Calculated properties

inward diffusion of H at the Cu(111) surface (2.0 H atoms/nm², from its most stable site on the surface to that up to 2.15 Å deep) was studied in rev-vdW-DF2, where its energy barrier for the entire pathway, neglecting zero-point vibrational energy equals 0.75 eV, its ZPE correction to the activation energy equals 0 eV and its attempt frequency ν_0 (T = 300 °C) equals 9e+12 s⁻¹. Within r2SCAN-D4//ωB97X-D3(BJ), gaseous HfEt (name: ethylhafnium) (remark: not checked against measurements; more diffuse functions might bind the anion more; the ion is at best metastable) is found to have an adiabatic EA of 0.31 eV and an anion vertical detachment energy of 0.33 eV. Within RPBE//rev-vdW-DF2, the reaction Rh(Me-amd)(CO)2(g) + 2 NH3(g) → Rh(s) + 4 HCN(g) + 2 CO(g) + 11/2 H2(g) (Me-amd: N,N'-dimethylacetamidinate) (remark: this method missed its lab check, putting depositions too far uphill) is found to have a reaction energy without zero-point or thermal corrections of 8.42 eV, a Gibbs free energy of reaction at 200 °C and 1 bar partial pressure of each gas of 1.47 eV, a Gibbs free energy of reaction at 300 °C and 1 bar partial pressure of each gas of 0.33 eV and a Gibbs free energy of reaction at 400 °C and 1 bar partial pressure of each gas of -0.82 eV. Within r2SCAN-D4//ωB97X-D3(BJ), gaseous TeMe2 (name: dimethyltellurium) (remark: not checked against measurements) is found to have a vertical ionization energy of 7.71 eV and an IE_ad of 7.68 eV.